According to r²SCAN, La2Cu2O2TeS (space group P4mm) has a static permittivity of 20.9. At the r2SCAN+rVV10 level, AlYSe3 (space group Pm) shows a highest mode slope of 8.8 cm-1/GPa, a highest mode Gruneisen parameter of 0.65, a least Gruneisen parameter of modes from 50 cm-1 of -0.2 and a bulk modulus of 31 GPa.